AlAs2Ga4Sb3 [R3m], V_Sb× (next to 1 Al and 3 Ga), 30-atom supercell, referenced to the pure elements | PET-OMat-S (machine-learned potential) | formation energy E_f 2.6 eV
TiNbCN [R3m], neutral Ti-on-Nb antisite, 28-atom cell, from the pure elements | GGA-PBEsol | formation energy E_f -1.0 eV
HfSiC2 [P63mc], neutral Si-on-C antisite (next to 1 Hf and 3 Si), 32-atom cell, from the pure elements | PET-OMat-S (machine-learned potential) | formation energy E_f 0.3 eV
ordered Sc0.5Al0.5N [C2/m], V_N×, in-plane biaxial strain of +1%, (11-20) orientation (pseudocubic {110}), 36-atom simulation cell, elemental phases as reference | LDA (remark: doubtful: it includes the strain energy of another functional's geometry) | formation energy E_f 4.3 eV
NbWMo2S8 [Pmm2], neutral Mo vacancy (site 1 of 2), 24-atom cell, from the pure elements | PET-MAD-S 1.6 (machine-learned potential) (remark: doubtful: it includes the strain energy of another functional's geometry) | formation energy E_f 5.5 eV
Hf2SSe2Te [P3m1], neutral Te-on-S antisite, under +1.2% of biaxial strain in the (0001) plane (on the ordered crystal's own axes), 24-atom cell, from the pure elements | LAK (remark: doubtful: it includes the strain energy of another functional's geometry) | formation energy E_f 2.0 eV
ordered Zr0.25Ti0.75O2 [Pm], V_O× (site 3 of 8), 24-atom supercell, referenced to the pure elements | r²SCAN (remark: doubtful: it includes the strain energy of another functional's geometry) | formation energy E_f 6.4 eV
PbSe2Sn [R-3m], V_Se×, 28-atom supercell, referenced to the pure elements | PET-MAD-S 1.6 (machine-learned potential) | formation energy E_f 2.3 eV
CdSn2Te3 [P-3m1], Te_Cd×, 24-atom supercell, referenced to the pure elements | GGA-PBE (remark: doubtful) | formation energy E_f 1.2 eV
ordered InP0.8As0.2 [Cm], As_In× (site 2 of 5), 30-atom supercell, referenced to the pure elements | GGA-PBEsol (remark: doubtful) | formation energy E_f 1.9 eV
BaBrI, neutral I vacancy in a sheet, 36-atom cell, from the pure elements | PBE+D3(BJ) (remark: doubtful: it includes the strain energy of another functional's geometry) | formation energy E_f 3.9 eV
CrGeTe3, V_Cr× in a sheet, 30-atom supercell, referenced to the pure elements | LDA (remark: doubtful: it includes the strain energy of another functional's geometry) | formation energy E_f 1.6 eV